First-principles data

Calculations on TcOsO₆ (space group P4/mmm, tetragonal) (under an applied pressure of 16 GPa) with DFT (PBEsol) (remark: doubtful) yield a maximum first-shell bond length around osmium of 1.825 Å.
With DFT (PBEsol), we obtain for omeiite (OsAs₂) (space group Pnnm, orthorhombic) (+0.5% isotropic strain within the (010) plane) a maximum first-shell bond length around osmium of 2.490 Å and an out-of-plane strain normal to (010) of -0.197 %.